First-principles data

Within r2SCAN, Zr substituting for Al in theta-Al2Cu (I4/mcm) (25% Zr) is found to have a unit-cell parameter a of 5.998 Å, a unit-cell edge length c of 5.240 Å, an average of the 15 shortest interatomic distances from the doping site of 3.026 Å and a change in average atomic volume of 8.250 %.
Bi-site Sb in Bi₆TeO₁₂ (R3̄) (1 in 12) was studied in HSE06, where its unit-cell parameter a equals 10.57 Å, its unit-cell edge length c equals 9.294 Å, its average of the 7 shortest interatomic distances from the doping site equals 2.602 Å and its change in average atomic volume equals 0.612 %.